DFT results

Formula & Space group & Theory & Remark & Mean atomic volume [Å3/atom] \\
\hline
Cr3W & C2/m & DFT-PBEsol & doubtful: it relaxed to a cell whose proportions differ from the given one's by over 8% & 12.4 \\
Cu4Bi4Hf2O8SeS3 & Amm2 & DFT-r2SCAN & - & 14.6 \\
Ag3Cd2CuS4Si2Te4 & C2 & DFT-HSE06 & - & 26.0 \\
Ir2NiW3 & Amm2 & DFT-PBEsol & - & 14.3 \\
Co3CuMg2O6 & Pm & DFT-PBEsol & not the ground state & 9.2 \\
CaCl3Rb & P4/mbm & DFT-HSE06 & - & 30.8 \\
C3LaSe3Y5 & Cm & DFT-r2SCAN & - & 21.0 \\
ordered In0.2Al0.8P & I-4 & r²SCAN+D3(BJ)-ATM & - & 21.2 \\
CoSn4 & I4_1/acd & DFT-PBEsol & - & 21.7 \\
BrClGeI2Rb2 & Immm & DFT-HSE06 & - & 38.8 \\
In2MgSn2Zn & Ibam & r²SCAN+rVV10 & - & 24.1 \\
NbMoTi2O8 & C222 & PET-OMat-S (machine-learned potential) & - & 12.9 \\